Calculations on a single Cl adatom on bare GaAs(110) with transition-state theory on PBEsol with r2SCAN+rVV10's prefactor (remark: the same calculation in r2SCAN+rVV10 missed its lab check on barriers) yield a site-to-site jump frequency per path along the second-easiest direction at 25 °C of 7.1e-06 s⁻¹, a site-to-site jump frequency per path along the second-easiest direction at 100 °C of 0.028 s⁻¹, a site-to-site jump frequency per path along the second-easiest direction at 250 °C of 360 s⁻¹ and a site-to-site jump frequency per path along the second-easiest direction at 400 °C of 68000 s⁻¹.